Compound	Case	Theory	Remark	Initial-state chemical shift of the Zn 1s binding energy from its mean in the defect-free film [eV]	Initial-state Zn 1s core-level binding energy shift relative to the same atom in the defect-free structure [eV]
a-InGaZnO₄ cooled at a rate of 3 × 10¹² K/s	Zn atom (bonded to 3 O; to 4 O without the defect; 1.38 Å from the defect) at an O vacancy (charge 0; the missing O was bonded to 2 Ga and 1 Zn; nearest metals Zn at 1.4 Å, Ga at 1.6 Å, Ga at 2.6 Å, Ga at 3.2 Å and Zn at 3.5 Å)	DFT (r2SCAN)	not checked against measurements; a learned potential made the glass; with the core hole its sign may differ	0.48	0.10